DFT results

NaRa4B3N6 in Im-3m was studied in r²SCAN, where its mean Bader atomic volume of sodium equals 8.9 Å³, its mean Bader atomic volume of radium equals 28.9 Å³, its mean Bader atomic volume of boron equals 4.1 Å³ and its mean Bader atomic volume of nitrogen equals 21.7 Å³. AlFeRh2 in P4/mmm was studied in r²SCAN, where its mean Bader atomic volume of rhodium equals 18.8 Å³, its mean Bader atomic volume of iron equals 10.0 Å³ and its mean Bader atomic volume of aluminum equals 5.3 Å³. Within r²SCAN, Zr2BaS4 in Cmcm is found to have a mean Bader atomic volume of barium of 24.4 Å³, a mean Bader atomic volume of zirconium of 13.9 Å³ and a mean Bader atomic volume of sulfur of 26.6 Å³. Within r²SCAN, CaInGa in C2/m is found to have a mean Bader atomic volume of calcium of 15.3 Å³, a mean Bader atomic volume of indium of 30.1 Å³ and a mean Bader atomic volume of gallium of 26.9 Å³. Within r²SCAN, Ti3AgSe6 in R-3 is found to have a mean Bader atomic volume of silver of 18.9 Å³, a mean Bader atomic volume of titanium of 9.8 Å³ and a mean Bader atomic volume of selenium of 29.2 Å³. Zn3Ni20B6 in Fm-3m was studied in r²SCAN, where its mean Bader atomic volume of nickel equals 10.3 Å³, its mean Bader atomic volume of zinc equals 10.7 Å³ and its mean Bader atomic volume of boron equals 7.1 Å³. C7H5Cl5OTi in P-1 was studied in r2SCAN+rVV10, where its mean Bader atomic volume of titanium equals 8.1 Å³, its mean Bader atomic volume of hydrogen equals 6.7 Å³, its mean Bader atomic volume of carbon equals 10.7 Å³, its mean Bader atomic volume of oxygen equals 13.8 Å³ and its mean Bader atomic volume of chlorine equals 29.9 Å³. quadruple perovskite Fe4Cu3CeO12 was studied in r2SCAN+U, where its mean Bader atomic volume of cerium equals 14.6 Å³, its mean Bader atomic volume of copper equals 9.4 Å³, its mean Bader atomic volume of iron equals 7.2 Å³ and its mean Bader atomic volume of oxygen equals 10.9 Å³. Co2CaB6 in Immm was studied in r²SCAN, where its mean Bader atomic volume of calcium equals 11.2 Å³, its mean Bader atomic volume of cobalt equals 9.5 Å³ and its mean Bader atomic volume of boron equals 8.1 Å³. Ga2AgMg in I4/mmm was studied in r²SCAN, where its mean Bader atomic volume of magnesium equals 6.2 Å³, its mean Bader atomic volume of silver equals 21.4 Å³ and its mean Bader atomic volume of gallium equals 21.5 Å³. Within r2SCAN+U, VBaAs2O8 in P2_1/c is found to have a mean Bader atomic volume of barium of 25.1 Å³, a mean Bader atomic volume of vanadium of 7.9 Å³, a mean Bader atomic volume of arsenic of 7.6 Å³ and a mean Bader atomic volume of oxygen of 15.3 Å³. Within r2SCAN+rVV10, BaGe2S5 in Fd-3m is found to have a mean Bader atomic volume of barium of 28.4 Å³, a mean Bader atomic volume of germanium of 12.4 Å³ and a mean Bader atomic volume of sulfur of 31.0 Å³. Ru3Zr3Ge2B in P-62m was studied in r²SCAN, where its mean Bader atomic volume of zirconium equals 12.9 Å³, its mean Bader atomic volume of ruthenium equals 17.8 Å³, its mean Bader atomic volume of germanium equals 18.6 Å³ and its mean Bader atomic volume of boron equals 9.2 Å³. Within r²SCAN, Ba2SrIn2 in P-3m1 is found to have a mean Bader atomic volume of barium of 38.0 Å³, a mean Bader atomic volume of strontium of 26.5 Å³ and a mean Bader atomic volume of indium of 56.5 Å³. Within r²SCAN, AuFeY2C in P4/mmm is found to have a mean Bader atomic volume of yttrium of 15.0 Å³, a mean Bader atomic volume of iron of 16.5 Å³, a mean Bader atomic volume of gold of 31.8 Å³ and a mean Bader atomic volume of carbon of 14.5 Å³. GaLi5S4 in P2_1/m was studied in r²SCAN, where its mean Bader atomic volume of lithium equals 3.7 Å³, its mean Bader atomic volume of gallium equals 12.1 Å³ and its mean Bader atomic volume of sulfur equals 34.3 Å³. NdNi12B6 in Cmc21 was studied in r²SCAN, where its mean Bader atomic volume of neodymium equals 18.1 Å³, its mean Bader atomic volume of nickel equals 10.5 Å³ and its mean Bader atomic volume of boron equals 7.8 Å³. Within r²SCAN, AgPtMg2 in Pmmm is found to have a mean Bader atomic volume of magnesium of 5.6 Å³, a mean Bader atomic volume of platinum of 28.9 Å³ and a mean Bader atomic volume of silver of 27.0 Å³. Within r²SCAN, Zn3RuTi4 in P4/mmm is found to have a mean Bader atomic volume of titanium of 11.1 Å³, a mean Bader atomic volume of ruthenium of 21.0 Å³ and a mean Bader atomic volume of zinc of 18.2 Å³. Ir3Sr5O12 in P-62m was studied in r²SCAN, where its mean Bader atomic volume of strontium equals 15.7 Å³, its mean Bader atomic volume of iridium equals 13.0 Å³ and its mean Bader atomic volume of oxygen equals 13.1 Å³. Within r2SCAN+rVV10, SnSr4S5 in I4 is found to have a mean Bader atomic volume of strontium of 18.8 Å³, a mean Bader atomic volume of tin of 24.6 Å³ and a mean Bader atomic volume of sulfur of 33.9 Å³. Within r2SCAN+rVV10, Rb2K5O2Br3 in I4/mmm is found to have a mean Bader atomic volume of rubidium of 30.5 Å³, a mean Bader atomic volume of potassium of 21.6 Å³, a mean Bader atomic volume of oxygen of 20.2 Å³ and a mean Bader atomic volume of bromine of 48.2 Å³. Within r2SCAN+rVV10, SnSr2Te3 in Immm is found to have a mean Bader atomic volume of strontium of 20.5 Å³, a mean Bader atomic volume of tin of 27.0 Å³ and a mean Bader atomic volume of tellurium of 48.5 Å³. Within r²SCAN, W2Y2O9 in P2_1/c is found to have a mean Bader atomic volume of yttrium of 12.3 Å³, a mean Bader atomic volume of tungsten of 8.8 Å³ and a mean Bader atomic volume of oxygen of 12.8 Å³. Sn5Te6 in C2/m was studied in r2SCAN+rVV10, where its mean Bader atomic volume of tin equals 24.3 Å³ and its mean Bader atomic volume of tellurium equals 38.7 Å³. Ca2Sr5Ba5 in C2/m was studied in r²SCAN, where its mean Bader atomic volume of barium equals 54.0 Å³, its mean Bader atomic volume of strontium equals 54.4 Å³ and its mean Bader atomic volume of calcium equals 74.2 Å³. Nb3ScC4 in Cmmm was studied in r²SCAN, where its mean Bader atomic volume of scandium equals 8.6 Å³, its mean Bader atomic volume of niobium equals 11.0 Å³ and its mean Bader atomic volume of carbon equals 12.5 Å³. Within r²SCAN, OsZrGe in P-62m is found to have a mean Bader atomic volume of zirconium of 13.2 Å³, a mean Bader atomic volume of osmium of 20.5 Å³ and a mean Bader atomic volume of germanium of 16.1 Å³. CeTlK2S4 in P2/m was studied in r2SCAN+rVV10, where its mean Bader atomic volume of potassium equals 21.0 Å³, its mean Bader atomic volume of thallium equals 21.6 Å³, its mean Bader atomic volume of cerium equals 19.6 Å³ and its mean Bader atomic volume of sulfur equals 32.4 Å³. NaAgSe in Pnma was studied in r²SCAN, where its mean Bader atomic volume of sodium equals 9.4 Å³, its mean Bader atomic volume of silver equals 21.9 Å³ and its mean Bader atomic volume of selenium equals 32.6 Å³. Be3LaP3 in Pnma was studied in r²SCAN, where its mean Bader atomic volume of lanthanum equals 20.5 Å³, its mean Bader atomic volume of beryllium equals 2.4 Å³ and its mean Bader atomic volume of phosphorus equals 28.9 Å³. Within r²SCAN, RhNi3S6 in R3 is found to have a mean Bader atomic volume of nickel of 9.7 Å³, a mean Bader atomic volume of rhodium of 13.8 Å³ and a mean Bader atomic volume of sulfur of 18.5 Å³.